First-principles data

With HSE06, we obtain for AlTaO4 in P2/c, No. 13 a calculated band gap of 5.36 eV.